Computed values

Ga₃InSb₃As [P3m1]
functional: r2SCAN
bulk modulus: 53 GPa

Ba2BiNbO6 [P4/mmm]
functional: CHGNet 0.3.0 (machine-learned potential)
lowest q = 0 optical phonon frequency ν_opt (minus sign if imaginary): -311.8 cm^-1

PbSnO3 [Amm2]
functional: PBEsol
density ρ: 8.994 g/cm³
mean NN distance: 2.104 Å
lattice parameter a: 4.078 Å
unit-cell edge length b: 5.794 Å
c-axis lattice parameter: 5.845 Å
mean bond length between the Sn site and its 6 nearest neighbours: 2.062 Å
experimental value: PbSnO3 (phase not stated): density = 8.1 g/cm³

Zr₆CN₅ [C2/m], +1.5% biaxial strain in the (010) plane, other dimensions held
functional: LDA
density of states within about 0.4 eV of the Fermi energy: 0.306 states/eV per atom